First-principles data

We ran DFT (PBEsol) on SnCSi₄ (#1) and found that its volumetric mass density is 3.732 g cm⁻³, its nearest-neighbor distance averaged over all atoms is 2.028 Å, its unit-cell edge length a is 6.389 Å, its b is 6.409 Å, its lattice parameter c is 6.409 Å and its average nearest-neighbor distance around Sn (CN = 4) is 2.488 Å. When Pd₆Te₅Se (#155) is calculated with DFT (PBEsol), the volumetric mass density is 9.147 g cm⁻³, the nearest-neighbor distance averaged over all atoms is 2.730 Å, the unit-cell edge length a is 7.116 Å, the lattice parameter c is 16.83 Å, the average nearest-neighbor distance around Se (CN = 6) is 2.718 Å and the average nearest-neighbor distance around Te (CN = 6) is 2.764 Å. We ran DFT (PBEsol) on ScAlB₂N₄ (#156) and found that its volumetric mass density is 3.456 g cm⁻³, its nearest-neighbor distance averaged over all atoms is 1.667 Å, its unit-cell edge length a is 2.921 Å, its lattice parameter c is 9.724 Å, its average nearest-neighbor distance around Al (CN = 4) is 1.839 Å and its average nearest-neighbor distance around Sc (CN = 4) is 1.994 Å. When Hf₂ZrTi₃C₂N₄ (#38) is calculated with DFT (PBE), the volumetric mass density is 8.385 g cm⁻³, the nearest-neighbor distance averaged over all atoms is 2.164 Å, the unit-cell edge length a is 4.455 Å, the b is 4.456 Å, the lattice parameter c is 13.40 Å and the average nearest-neighbor distance around Zr (CN = 6) is 2.247 Å.